First-principles data

1. amorphous In-Ga oxide (In:Ga = 1:1), O atom (bonded to 2 In and 1 Ga at 1.83 to 2.12 Å) (the higher in coupling of 2 such), defect-free, quenched sample 4: r2SCAN with semicore states (remark: such values missed their lab check; a learned potential made the glass) oxygen-17 quadrupolar coupling C_Q 4.91 MHz
2. InGaZnO4 (amorphous, low density, 5.53 g/cm³), O atom (bonded to 3 Ga; to 4 Ga without the defect; 2.17 Å from the defect) at an O vacancy holding one H (charge +1; as H on metal; the missing O was bonded to 3 Ga and 1 Zn; nearest metals Ga at 2.1 Å, Zn at 2.2 Å, Ga at 2.4 Å, Ga at 2.5 Å and Ga at 3.1 Å): HSE06 on r2SCAN geometries (remark: such values missed their lab check; a learned potential made the glass; the structure isn't a minimum in HSE06) oxygen-17 quadrupolar coupling C_Q 6.34 MHz
3. amorphous In-Ga-Zn oxide (In:Ga:Zn = 2:1:3), O atom (bonded to 2 In and 2 Zn; 2.74 Å from the defect) at an O vacancy holding two H (charge 0; as two H on metals; the missing O was bonded to 1 In and 2 Zn; nearest metals Zn at 2.2 Å, In at 2.2 Å, Zn at 2.4 Å, In at 2.9 Å and Zn at 3.2 Å): LAK on r2SCAN geometries (remark: such values missed their lab check; a learned potential made the glass) oxygen-17 quadrupolar coupling C_Q 2.99 MHz
4. amorphous In-Ga-Zn-O (In:Ga:Zn = 1:3:6), O atom (bonded to 1 In and 2 Zn; to 1 In and 3 Zn without the defect; 3.11 Å from the defect) at interstitial H (charge -1; as a hydroxyl; nearest metals Zn at 2.4 Å, Zn at 2.7 Å, In at 2.7 Å, In at 2.7 Å and In at 2.8 Å): HSE06 on r2SCAN geometries (remark: such values missed their lab check; a learned potential made the glass; metals trap two of the electrons, and in HSE06 such forms are almost never as stable as charge +1; includes a lasting rearrangement of the glass) oxygen-17 quadrupolar coupling C_Q 4.54 MHz
5. amorphous In-Ga-Zn-O (In:Ga:Zn = 1:1:4), O atom (bonded to 4 Zn; 2.53 Å from the defect) at an O vacancy holding one H (charge -1; as H on metal; the missing O was bonded to 4 Zn; nearest metals Zn at 1.5 Å, Zn at 1.7 Å, In at 2.1 Å, Zn at 2.7 Å and Zn at 3.3 Å): DFT (r2SCAN) (remark: such values missed their lab check; a learned potential made the glass; it may ionize in a larger cell; metals trap two of the electrons, and in HSE06 such forms are almost never as stable as charge +1) oxygen-17 quadrupolar coupling C_Q -1.24 MHz, electric-field-gradient (EFG) asymmetry η 0.54
6. amorphous In-Ga-Zn-O (In:Ga:Zn = 2:1:1), O atom (bonded to 2 In and 2 Zn; 2.78 Å from the defect) at an O vacancy (charge +2; the missing O was bonded to 3 In; nearest metals In at 2.2 Å, In at 2.5 Å, Ga at 2.7 Å, Zn at 2.7 Å and Zn at 2.8 Å): HSE06 on r2SCAN geometries (remark: such values missed their lab check; a learned potential made the glass; includes a lasting rearrangement of the glass) oxygen-17 quadrupolar coupling C_Q -3.06 MHz
7. amorphous In-Ga-Zn-O (In:Ga:Zn = 3:1:1), O atom (bonded to 3 In; 2.94 Å from the defect) at interstitial H (charge +1; as a hydroxyl; nearest metals In at 2.6 Å, In at 2.6 Å, In at 3.0 Å, Ga at 3.2 Å and In at 3.8 Å): HSE06 on r2SCAN geometries (remark: such values missed their lab check; a learned potential made the glass) oxygen-17 quadrupolar coupling C_Q 5.16 MHz
8. amorphous In-Ga-Zn-O (In:Ga:Zn = 3:2:1), O atom (bonded to 2 Ga and 1 Zn at 1.83 to 1.94 Å), quenched sample no. 2, free of defects: LAK on r2SCAN geometries (remark: such values missed their lab check; a learned potential made the glass) oxygen-17 quadrupolar coupling C_Q 4.34 MHz
9. amorphous In-Ga-Zn-O (In:Ga:Zn = 3:1:2), O atom (bonded to 4 In; 3.49 Å from the defect) at an O vacancy (charge +2; the missing O was bonded to 3 In and 1 Zn; nearest metals Zn at 1.9 Å, In at 2.3 Å, In at 2.4 Å, In at 2.6 Å and In at 3.4 Å): HSE06 on r2SCAN geometries (remark: such values missed their lab check; a learned potential made the glass; includes a lasting rearrangement of the glass) oxygen-17 quadrupolar coupling C_Q -1.36 MHz
10. amorphous In-Ga-Zn-O (In:Ga:Zn = 2:2:1), O atom (bonded to 1 In, 1 Ga and 1 Zn; 3.31 Å from the defect) at interstitial H (charge -1; as a hydroxyl; nearest metals Ga at 2.4 Å, Zn at 2.4 Å, Ga at 2.6 Å, In at 2.8 Å and Zn at 2.9 Å): LAK on r2SCAN geometries (remark: such values missed their lab check; a learned potential made the glass; it may ionize in a larger cell; metals trap two of the electrons, and in HSE06 such forms are almost never as stable as charge +1) oxygen-17 quadrupolar coupling C_Q 4.08 MHz
11. indium gallium oxide (amorphous, 1 In per 2 Ga), O atom (bonded to 1 In and 2 Ga at 1.89 to 2.07 Å), quenched sample no. 2, free of defects: HSE06 on r2SCAN geometries (remark: such values missed their lab check; a learned potential made the glass) oxygen-17 quadrupolar coupling C_Q 5.82 MHz
12. amorphous In-Ga-Zn-O (In:Ga:Zn = 10:1:1), O atom (bonded to 3 In and 1 Zn at 2.11 to 2.26 Å), quenched sample no. 3, free of defects: r2SCAN with semicore states (remark: such values missed their lab check; a learned potential made the glass; the sign means little, as η is near 1) oxygen-17 quadrupolar coupling C_Q 2.71 MHz